{"compound": "parallel-stacked bilayer MoGe2N4 (AbBcBbA BcCaCcB)", "system": "registry given bottom first, anions in caps", "method": "DFT (LDA)", "remark": "not checked against measurements", "interlayer distance between facing atomic planes [Å]": 2.847, "electrostatic potential jump from the vacuum below to the vacuum above [mV]": 119.6, "in-plane rigid-layer mode frequency [cm⁻¹]": 16.4, "interlayer breathing mode of rigid layers [cm⁻¹]": 25.1, "⟨φ⟩_top − ⟨φ⟩_bottom (layer averages of the electrostatic potential at the atoms) [mV]": 118.0}
{"compound": "a bilayer of GaSe-type Ga2SeTe (Se-Ga-Ga-Te from the bottom) on SnSe2 in AbC AbbA stacking", "system": "sites lettered from the bottom, anions in capitals, strained to a common lattice", "method": "r²SCAN+rVV10", "remark": "not checked against measurements", "interlayer distance between facing atomic planes [Å]": 3.146, "electrostatic potential jump from the vacuum below to the vacuum above [mV]": 416.7, "in-plane rigid-layer mode frequency [cm⁻¹]": 14.9, "interlayer breathing mode of rigid layers [cm⁻¹]": 24.1, "net number of electrons transferred per unit area from the lower layer to the upper layer [×10¹² cm⁻²]": -2.21}
{"compound": "bilayer of WSiGeN4 (N-Ge-N-W-N-Si-N from the bottom) on WSi2N4 in AbBcBbA BaAcAaB stacking", "system": "anion positions in capital letters, lowest plane first, strained to remove the lattice mismatch", "method": "DFT (LDA)", "remark": "not checked against measurements", "interlayer distance between facing atomic planes [Å]": 2.801, "electrostatic potential jump from the vacuum below to the vacuum above [mV]": 617.6, "in-plane rigid-layer mode frequency [cm⁻¹]": 20.5, "interlayer breathing mode of rigid layers [cm⁻¹]": 26.4}
{"compound": "monolayer PtSSe on monolayer GaS, S-Pt-Se from the bottom, in AbbA BaC stacking", "system": "anion positions in capital letters, lowest plane first, strained to remove the lattice mismatch", "method": "optB86b-vdW", "remark": "not checked against measurements; sensitive to the choice of valence shells", "interlayer distance between facing atomic planes [Å]": 3.043}
{"compound": "a bilayer of ZrSSe (S-Zr-Se from the bottom) on ZrSSe (Se-Zr-S from the bottom) in AcB CbA stacking", "system": "sites lettered from the bottom, anions in capitals", "method": "r²SCAN+rVV10", "remark": "not checked against measurements", "interlayer distance between facing atomic planes [Å]": 3.129, "in-plane rigid-layer mode frequency [cm⁻¹]": 11.5, "interlayer breathing mode of rigid layers [cm⁻¹]": 32.9}
{"compound": "parallel bilayer of Sb2Te3 in AbCaB CaBcA stacking", "system": "registry given bottom first, anions in caps", "method": "rev-vdW-DF2", "remark": "not checked against measurements; sensitive to the choice of valence shells", "interlayer distance between facing atomic planes [Å]": 2.751}
{"compound": "parallel-aligned GaSe homobilayer with AbbA-BccB stacking order", "system": "under -4% biaxial strain, stacking listed bottom to top, anions in uppercase", "method": "optB86b-vdW", "remark": "not checked against measurements; sensitive to the choice of valence shells", "interlayer distance between facing atomic planes [Å]": 3.291}
{"compound": "ZrSSe (S-Zr-Se from the bottom) on PtSe2 bilayer with both layers on AbC sites", "system": "anion positions in capital letters, lowest plane first, strained to remove the lattice mismatch", "method": "r²SCAN+rVV10", "remark": "not checked against measurements", "interlayer distance between facing atomic planes [Å]": 2.988, "electrostatic potential jump from the vacuum below to the vacuum above [mV]": -17.3, "in-plane rigid-layer mode frequency [cm⁻¹]": 17.7, "interlayer breathing mode of rigid layers [cm⁻¹]": 30.0, "net number of electrons transferred per unit area from the lower layer to the upper layer [×10¹² cm⁻²]": -1.02}
{"compound": "a bilayer of SnSSe (Se-Sn-S from the bottom) on GaSe in AbbA BaC stacking", "system": "sites lettered from the bottom, anions in capitals, strained to a common lattice", "method": "rev-vdW-DF2", "remark": "not checked against measurements; sensitive to the choice of valence shells", "interlayer distance between facing atomic planes [Å]": 3.158}
{"compound": "a bilayer of GaSe-type Ga2SSe (Se-Ga-Ga-S from the bottom) on ZrS2 in AbC AccA stacking", "system": "sites lettered from the bottom, anions in capitals, strained to a common lattice", "method": "optB86b-vdW", "remark": "not checked against measurements; sensitive to the choice of valence shells", "interlayer distance between facing atomic planes [Å]": 3.067}
{"compound": "bilayer GeI2 (parallel, AbC BcA stacking)", "system": "registry given bottom first, anions in caps", "method": "r²SCAN+rVV10", "interlayer distance between facing atomic planes [Å]": 3.483, "in-plane rigid-layer mode frequency [cm⁻¹]": 11.1, "interlayer breathing mode of rigid layers [cm⁻¹]": 24.1}
{"compound": "bilayer of GaSe-type GaInSe2 (Se-Ga-In-Se from the bottom) in AbbA BaaB stacking", "system": "registry given bottom first, anions in caps", "method": "optB86b-vdW", "remark": "not checked against measurements; sensitive to the choice of valence shells", "interlayer distance between facing atomic planes [Å]": 3.148}
{"compound": "stack of two α-In2Se3-type In2S3 quintuple layers in the AcBbA BcCaB configuration with their tetrahedrally coordinated sides toward the van der Waals gap", "system": "under +2% biaxial strain, stacking listed bottom to top, anions in uppercase", "method": "rev-vdW-DF2", "remark": "not checked against measurements; a layer's own planes slip at some shifts, so it may keep its form only by symmetry", "interlayer distance between facing atomic planes [Å]": 2.911, "electrostatic potential jump from the vacuum below to the vacuum above [mV]": 29.6, "in-plane rigid-layer mode frequency [cm⁻¹]": 15.9, "interlayer breathing mode of rigid layers [cm⁻¹]": 25.9, "⟨φ⟩_top − ⟨φ⟩_bottom (layer averages of the electrostatic potential at the atoms) [mV]": 28.8}
{"compound": "Janus WSSe homobilayer with atomic sequence S-W-Se-Se-W-S and stacking sequence AbA BcB from bottom to top", "system": "under +2% biaxial strain, stacking listed bottom to top, anions in uppercase", "method": "r²SCAN+rVV10", "remark": "not checked against measurements", "interlayer distance between facing atomic planes [Å]": 3.300, "electrostatic potential jump from the vacuum below to the vacuum above [mV]": -42.6, "in-plane rigid-layer mode frequency [cm⁻¹]": 14.6, "interlayer breathing mode of rigid layers [cm⁻¹]": 26.2, "energy splitting of the two highest occupied bands at K [meV]": 51, "⟨φ⟩_top − ⟨φ⟩_bottom (layer averages of the electrostatic potential at the atoms) [mV]": -41.6}
{"compound": "bilayer of GaSe-type GaInS2 (S-In-Ga-S from the bottom) on ZrS2 in AbC AbbA stacking", "system": "anion positions in capital letters, lowest plane first, strained to remove the lattice mismatch", "method": "optB86b-vdW", "remark": "not checked against measurements", "interlayer distance between facing atomic planes [Å]": 2.944, "electrostatic potential jump from the vacuum below to the vacuum above [mV]": 394.6, "in-plane rigid-layer mode frequency [cm⁻¹]": 18.0, "interlayer breathing mode of rigid layers [cm⁻¹]": 34.2}
{"compound": "bilayer of GaSe-type GaInS2 (S-In-Ga-S from the bottom) on HfSe2 in AbC AccA stacking", "system": "anion positions in capital letters, lowest plane first, strained to remove the lattice mismatch", "method": "optB86b-vdW", "remark": "not checked against measurements; sensitive to the choice of valence shells", "interlayer distance between facing atomic planes [Å]": 3.031}
{"compound": "a bilayer of HfSSe (Se-Hf-S from the bottom) on HfSe2 in AbC AbC stacking", "system": "sites lettered from the bottom, anions in capitals, strained to a common lattice", "method": "DFT (LDA)", "remark": "not checked against measurements; rough, as the gap is nearly or fully closed", "interlayer distance between facing atomic planes [Å]": 2.852, "electrostatic potential jump from the vacuum below to the vacuum above [mV]": 60.9, "in-plane rigid-layer mode frequency [cm⁻¹]": 18.3, "interlayer breathing mode of rigid layers [cm⁻¹]": 32.9}
{"compound": "PtSSe (S-Pt-Se upward) on SnS2, AbC AcB stacked heterobilayer", "system": "anion positions in capital letters, lowest plane first, strained to remove the lattice mismatch", "method": "r²SCAN+rVV10", "remark": "not checked against measurements", "interlayer distance between facing atomic planes [Å]": 3.008, "electrostatic potential jump from the vacuum below to the vacuum above [mV]": 690.0, "in-plane rigid-layer mode frequency [cm⁻¹]": 16.8, "interlayer breathing mode of rigid layers [cm⁻¹]": 30.6, "net number of electrons transferred per unit area from the lower layer to the upper layer [×10¹² cm⁻²]": 0.59}